{"compound": "Al(111)/Al0.67Sc0.33N(0001)/Mo(110) capacitor, listed top to bottom, with wurtzite Al0.67Sc0.33N, short-circuited", "system": "8 cation planes thick, ordered alloy with zigzag chains of the rarer cation, bcc Mo and fcc Al strained to fit the film, abrupt single-domain model, polarized away from the top interface, at the interface that the polarization points away from", "method": "r2SCAN+rVV10", "remark": "not checked against measurements; an electrode reconstructed", "interfacial N–Al contact density (N in the film, Al in the electrode) [per nm²]": 10.9, "length of the shortest contact between nitrogen in the film and aluminum in the electrode [Å]": 1.92, "average length of interfacial contacts between N atoms of the film and Al atoms of the electrode [Å]": 1.94, "interfacial Sc–Al contact density (Sc in the film, Al in the electrode) [per nm²]": 14.5, "length of the shortest contact between scandium in the film and aluminum in the electrode [Å]": 2.93, "average length of interfacial contacts between Sc atoms of the film and Al atoms of the electrode [Å]": 3.25}